At the HSE06 on r²SCAN geometries level, an In atom (bonded to 5 O; 3.88 Å from the defect) at an O vacancy (charge 0; the missing O was bonded to 3 In; nearest metals In at 1.5 Å, In at 1.9 Å, In at 2.7 Å, In at 2.8 Å and Zn at 2.9 Å) in amorphous In-Zn-O with In:Zn = 5:1 (remark: such values missed their lab check, which had only other elements; a learned potential made the glass) shows an indium-115 quadrupolar coupling C_Q of 211 MHz. According to HSE06, a defect pair of a C vacancy and Si-site Ti in 4H-carborundum (lowest-energy structure taken separately for each charge) (remark: not checked against measurements) has a charge-state +1 relaxation volume, Fermi level pinned to the valence band edge of 0.8 Å^3, a V_rel (q = +1, EF = CBM) of 1.2 Å^3, a strain derivative of the defect formation energy, dE_f/dε, for biaxial tension in the (001) plane, q = +1, EF at the VBM of -57 meV/%, a strain sensitivity of the defect formation energy under [100] uniaxial tensile stress, signed minimum over orientations (q = +1, Fermi level at VBM) of -47 meV/% and an upper limit over orientations of the formation energy vs. tensile strain slope, uniaxial stress along [100], charge +1, Fermi energy at the valence band edge of 27 meV/%. According to RPBE//r²SCAN+rVV10, the reaction O-H* + Mn(iPr-amd)2 → O-Mn(iPr-amd)* + HiPr-amd (first ligand exchange; iPr-amd = N,N'-diisopropylacetamidinato) on hydroxylated α-cristobalite SiO2(101) with 4.9 single silanols per nm² (surface supercell of 1.63 nm²) (remark: r2SCAN+rVV10 missed its lab check on barriers; a lower path may exist; a second program differs on some of this step's energies) has an Ea from the adsorbed state of 0.65 eV, a transition-state energy relative to the separated reactants of 1.28 eV, a reverse barrier from the adsorbed products of 0.49 eV and an overall energy barrier including desorption (largest rise from any state to a later one) of 1.28 eV. At the r2SCAN level, a defect pair of Hf-site Sn and O-site C in m-hafnium dioxide (O sublattice position coordinated by 4 Hf atoms, mean separation 2.20 Å, total spin magnetization 2 μB (charge state 0), 1 μB (charge state -1), metastable state of the 0 defect) (remark: one charge is never the lowest (negative U); the host also self-traps holes; such energies were too low in their lab check) shows an Eem^vert (h⁺ capture, initial q = -1) of 0.96 eV and a vertical absorption energy for exciting a valence band electron to the defect at charge 0 of 2.81 eV. According to rev-vdW-DF2//r²SCAN+rVV10, the reaction ZrI2* + F* + HI(g) → ZrI3* + HF(g) at a top Zr atom (originally bonded to 6 F) on glassy ZrF4 (cell area 1.39 nm²) (remark: not checked against measurements; one site of one small amorphous model) has a reaction energy of the ligand uptake step of 1.05 eV. At the rev-vdW-DF2 on r²SCAN+rVV10 geometries level, the reaction Zn-O + NH3 → Zn-NH2 + H-O of one molecule with one Zn-O bond in InGaZnO4 glass (at one 1.97 Å bond picked for a low transition state, with the attacked Zn bonded to 5 O, and the leaving O to 2 Zn, 1 Ga and 1 In at angles of 91°, 104° and 148° to the bond) (remark: barely checked against measurements; a learned potential made the glass; other bonds change too; probably about 0.2 eV too low, to judge by coupled cluster on molecules; the search is unsure in glasses with a metal; the attacked bond doesn't fully break; includes a lasting rearrangement of the glass; a higher saddle may lie on the way) shows an energy of the activated complex relative to the free gas and the bare glass of 0.23 eV. According to r²SCAN ΔSCF on HSE06 geometries, an O atom (bonded to 2 Si at 1.64 to 1.66 Å with an angle of 154°; 2.2 Å from the defect's centre; 0.5 Å into the amorphous SiO2 from the interface) at a regular Si-Si bond with added F (charge -1; 0.3 Å into the amorphous SiO2 from the interface) in a stack of SiO2 film on the Si(001) substrate (remark: atoms' shifts narrowly missed their lab check; one small model of the interface; the passivant doesn't stay bonded at the defect) has a XPS binding-energy shift of O 1s from the same atom's defect-free value of -0.48 eV. At the RPBE level, a single Ti adatom on bare C54-TiSi2(001) (not restricted to non-reactive adsorption) (remark: the same calculation in r2SCAN+rVV10 missed its lab check; may include a change of the surface itself; it reacts with the surface, and a lower structure may well be missing; the thin slab distorts; the surface is metastable, as it has a lower form) shows an adatom adsorption energy vs. free atom, sign chosen so that positive means bound of 6.59 eV. At the RPBE + transition-state theory with a kT/h prefactor level, a regular aluminum–tin bond near the interface of amorphous Al2O3 on SnO(001) (0.7 Å into the SnO from interface 1, total charge 0, reaction: Al-Sn + NH3 → Al-NH2 + H-Sn) (remark: one path at one site in one model; may include a change elsewhere in the stack; not checked against measurements) shows a log10(k_forward [s⁻¹]), ZPE included, at 125 °C of -25.9, a log10(k_forward [s⁻¹]), ZPE included, at 400 °C of -9.8, a log10 of the reverse-reaction rate per second with zero-point vibrational energy correction, 125 °C of -6.3 and a log10 of the reverse-reaction rate per second with zero-point vibrational energy correction, 400 °C of 1.8. At the PBE0-D3(BJ) on r²SCAN+rVV10 geometries level, the reaction P-O + HCl → P-Cl + H-O of one molecule with one P-O bond in BPSG with an atomic ratio B:P:Si = 3:2:14 (modeled as Si28B6P4O75) (single site picked for low TS energy, d(P–O) = 1.57 Å, attacked P coordination 4 O, leaving O coordination 1 P + 1 Si, ∠P–O–Si = 151°) (remark: the same calculation in r2SCAN+rVV10 missed its lab check on reaction energies; the glass is a bond-switching model) shows a ΔE_rxn (vs. free molecule + empty glass, negative = favourable) of -0.11 eV. According to PBEsol, an individual Ag adatom on Ru(0001) at +3% (tensile) in-plane biaxial strain (remark: not checked against measurements) has an Ea for hopping along the fast-diffusion direction of 0.085 eV. According to rev-vdW-DF2, surface dissociation of Al(C2H5)2(dmap)* into Al(C2H5)2* and dmap* on Al-terminated NiAl(100) (dmap: 1-dimethylamino-2-propoxide) (remark: this method missed its lab check) has an activation energy (Ea) relative to the adsorbed reactant state of 0.39 eV and an Ea,app (from the gas-phase reactant) of -1.92 eV. At the G0W0@ωB97X-D3(BJ)//ωB97X-D3(BJ) level, gaseous RuO2Br2 (name: dibromodioxoruthenium) (remark: not checked against measurements) shows a BE of occupied level 1 (levels counted from the highest, degeneracies grouped) of 10.1 eV, a BE of occupied level 2 (levels counted from the highest, degeneracies grouped) of 10.7 eV, a BE of occupied level 3 (levels counted from the highest, degeneracies grouped) of 11.1 eV, a BE of occupied level 4 (levels counted from the highest, degeneracies grouped) of 11.5 eV, a BE of occupied level 5 (levels counted from the highest, degeneracies grouped) of 12.8 eV and a BE of occupied level 6 (levels counted from the highest, degeneracies grouped) of 13.0 eV. According to rev-vdW-DF2, SiH2I2* → SiH2I* + I* on Si-terminated Mo3Si(110) with 8.9 Si/nm² preadsorbed (A = 1.35 nm²) (remark: this method missed its lab check on clean surfaces' barriers; DFT didn't follow the whole path; it binds differently on the clean surface) has a TS energy shift, covered minus clean surface, gas-referenced of 1.33 eV. At the r²SCAN+rVV10 on rev-vdW-DF2 geometries level, an ordered monolayer of the phosphonic acid C12H11O3P (R-PO(OH)2 → RPO3H* + ½ H2, R = biphenyl-4-yl) on (110) face of bare tantalum (remark: not checked against measurements; a small difference, which magnifies errors) shows a grafting energy per additional molecule between grafting densities of 3.72 and 4.35 nm⁻² (negative = favourable) of -3.2 eV. At the PBE0-D3(BJ)//ωB97X-D3(BJ) level, the complex formed between TaCl5 and GeH3 prior to the gas-phase abstraction yielding TaCl4 and GeH3Cl (spin-1/2 state) (remark: not checked against measurements; strong spin-orbit coupling is left out) shows a relative enthalpy at 298 K (vs. separated reactants) of -37.9 kJ/mol. At the rev-vdW-DF2//r²SCAN+rVV10 level, the removal of one surface atom as Co(g) on CoSi2(111) (Si/Co/Si trilayer termination) + 3.6 Br/nm² (adsorbed on the bare surface) (cell area 1.10 nm²) (remark: not checked against measurements; an upper bound) shows a removal energy of the most easily removed site found, with surface species providing any ligands of 6.40 eV. At the r²SCAN+rVV10 level, Hf0.5Zr0.5O2:Ca (Pca2₁, 6.25% cation-site substitution, 3.12% of O sites vacant for charge balance) (on a (111) polar-phase template at -2% epitaxial strain, in its own energetically favored orientation, one Hf15Zr15Ca2O62 quasirandom configuration) shows a cell volume normalised by the number of cation sites of 33.12 Å^3 and a σ∥ (mean in-plane stress, tensile positive) of -7.6 GPa. According to HSE06 on r²SCAN geometries, Ge_Mg-doped MgZnO2 (Pmc21) at 6.25% site fraction, 1.3×10²¹ Ge/cm³ (ordered alloy phase, periodic dopants in the neutral charge state, undoped r2SCAN lattice vectors, spin-orbit effects omitted) (remark: not checked against measurements) has a ratio of doped to pristine conduction band velocity where EF would lie with one electron per dopant, corrected for the array's zone folding of 0.87, a spectral weight retained by the unfolded CB at the energy that one electron per dopant would fill it to of 80 %, a Ge character of the conduction band at the Fermi level corresponding to one electron per dopant of 4.3 % and a fraction of the conduction band on the replaced host atom prior to doping, at the filling level for one electron per dopant of 0.6 %. At the r2SCAN level, a defect pair of the H interstitial and an As vacancy in c-boron monoarsenide (charge +1, C3v symmetry, local vibrational mode: the 2nd highest of 3 found about its light atoms, a bend or wag of H across its bond to B, 2-fold degenerate) shows a KE(defect H)/KE(mode) of 0.78 and a fraction of the mode's kinetic energy on a B atom 1.20 Å from the defect's H atom of 0.19. According to rev-vdW-DF2, CCHCHCHC on N-precovered Ir(111) (3.9 N/nm²) (A = 1.03 nm²) (remark: this method missed its lab check on clean surfaces) has a formation energy w.r.t. CH4(g) + H2(g) of 5.18 eV and a coverage-induced change in adsorption energy from the clean surface (positive if weaker) of 0.85 eV. At the PBEsol on HSE06 geometries level, a defect pair of Sn-site In and Sn-site In in rutile stannic oxide (#136) (charge -1, spin 1/2, about Cs symmetry, nucleus: Sn with 6 O at 2.04 to 2.07 Å, 4.89 Å from the atom with the most spin, mean of 2 alike) (remark: the isotropic part lacks core polarization) shows an a_iso(¹¹⁹Sn) of 21.8 MHz and an anisotropic part (A∥ − a)/2 of the ¹¹⁹Sn hyperfine interaction of -0.25 MHz. According to TASK, N on C's site near the interface of nitrided SiO2 on the polar faces of 4H-SiC (1.4 Å into 4H-SiC from interface 1, Si face (0001) of 4H-SiC against nitrided SiO2) (remark: one site in one model; a metastable level in HSE06; the same calculation in HSE06 missed its lab check) has an ε(0/-1) − E_VBM, 4H-SiC of 2.48 eV. At the r²SCAN on r²SCAN+rVV10 geometries level, a Cl atom (in Cl3Ti; bonded to Ti, and to 2 Zn of the surface) of reacted TiCl4 (split into Cl3Ti (on F, O and Zn) and Cl (on Zn)) on wurtzite ZnO(10-10) bearing 11.9 F per nm² after fluorination (adsorbed at an areal density of 0.75/nm²) (remark: the surface is metastable, as it has a lower form; other products may be lower) shows an atoms-in-molecules (AIM) charge on Cl in the ground state of -0.60 e, a net Bader charge of the core-ionized chlorine atom, core-hole charge included of 0.04 e and a change in adsorbate Bader electron population from the ground state to the core-hole state (overestimates electron transfer) of 0.31. According to RPBE//rev-vdW-DF2, cleavage of hydrogen from surface-bound CH3CH2C, with CH3CHC and H both staying adsorbed, on Mo5Si3(110) terminated by silicon (remark: not checked against measurements) has a ΔEr (each adsorbed species calculated separately) of 0.12 eV. According to RPBE//r²SCAN+rVV10, the reaction N-SiF3* + NH3 → N-SiF2(NH2)* + HF (co-reactant's ligand exchange; following N-H* + SiF4 → N-SiF3* + HF; the grafted Si is bonded to one NH of the surface) on β-Si3N4(0001) with respective NH2 and NH surface densities of 6.0 and 6.0 nm⁻² (simulation cell of area 1.50 nm²) (remark: not checked against measurements) has a binding energy of the reactant to the surface (negative if bound) of 0.00 eV, a ΔE from infinitely separated reactants to infinitely separated products of 0.91 eV, a reaction energy ΔE from non-interacting reactants to adsorbed products, desorption not included of 0.39 eV and a ΔE_des (gaseous product) of 0.52 eV. At the PBEsol level, Ruddlesden-Popper Ca5Hf4O13 (stress-free, space group Cmc21, the ideal Ruddlesden-Popper cell's axes a ≤ b) shows a unit cell parameter a of 3.990 Å, a cell parameter along the b axis of 3.990 Å, a c-axis length of 35.582 Å and a Vf.u. of 283.12 Å^3. At the HSE06 level, an O vacancy in amorphous Sn-Zn oxide (Sn:Zn = 1:2) (mean over sites, Fermi level at the conduction band minimum, against ½O2) (remark: a learned potential made the glass; not checked against measurements; some of its traps are shallow in r2SCAN, and may ionise in a larger cell) shows an E^f (q = 0) of 3.18 eV. At the harmonic transition-state theory on optB88-vdW//rev-vdW-DF2 level, the elementary step CH2NH2* → CH2NH* + H* on the Al/Cu-terminated η2-CuAl(001) surface, with cell axes ordered b < c < a (remark: the same calculation in rev-vdW-DF2 missed its lab check on barriers) shows a lg(k_fwd/s⁻¹) at 200 °C of 3.7, a lg(k_fwd/s⁻¹) at 300 °C of 5.4, a lg(k_fwd/s⁻¹) at 400 °C of 6.6 and a log10 of the reverse rate constant in s⁻¹ at 300 °C, per site at unit coverages of 4.6. According to ωB97X-D3(BJ), the transition state of the gas-phase protolysis Ir(hfac)(CO)2 + N2H4 → Ir(NH2NH)(CO)2 + Hhfac (singlet path, step 2 of 2; Hhfac: hexafluoroacetylacetone (enol), hfac: hexafluoroacetylacetonate) has a distance between the H and O atoms that become bonded in the reaction of 1.16 Å and a bond order (Mayer) of the H–O bond formed on going from reactants to products of 0.61. At the ωB97M-V//ωB97X-D3(BJ) level, the gas-phase product complex Ir(N(CH3)2)F5·Al(N(CH3)2)2F from the ligand exchange IrF6 + Al(N(CH3)2)3 (2S + 1 = 4) (remark: not checked against measurements; spin-contaminated; strong spin-orbit coupling is left out) shows a relative enthalpy at 298 K (vs. separated reactants) of -649.7 kJ/mol. According to r²SCAN-D4//ωB97X-D3(BJ), the product complex of the gas-phase protolysis Ru(EtCp)(dmpd) + HI → Ru(dmpd)I + EtCpH (singlet; EtCpH: 1-ethylcyclopentadiene, dmpd: 2,4-dimethylpentadienyl) (remark: not checked against measurements) has a relative enthalpy at 298 K (vs. separated reactants) of -27.3 kJ/mol.